Calculated properties

rhombohedral BaBi3Fe3TiO12 in No. 146 was studied in r²SCAN+U and HSE06, where its electronic part of the relative permittivity (ε_el) equals 5.81, its ionic dielectric constant ε_ion equals 37.2, its refraction index equals 2.41, its Δn equals 0.132, its below-bandgap Fresnel reflectance equals 0.171 and its electronic polarisability equals 37.4 Å³ per formula unit.

Holes in alpha-lithium nitridovanadate was studied in r²SCAN + spin-orbit coupling, where its thermopower S with 1e+18 carriers/cm³ at 900 K equals 690 μV/K, its thermopower S with 1e+19 carriers/cm³ at 900 K equals 492 μV/K, its thermopower S with 1e+20 carriers/cm³ at 900 K equals 298 μV/K and its thermopower S with 1e+21 carriers/cm³ at 900 K equals 138 μV/K.

Within r²SCAN+U, CrMoO3 in R-3 (remark: without LO-TO splitting) is found to have a maximum zone-center phonon frequency (no LO-TO splitting) of 670 cm-1.

Within r²SCAN, tetragonal Zn3BeS4 in No. 121 (remark: signs depend on the cell's orientation) is found to have an ionic Pockels tensor component r41^ion of 0.23 pm/V and an ionic Pockels tensor component r63^ion of 0.23 pm/V.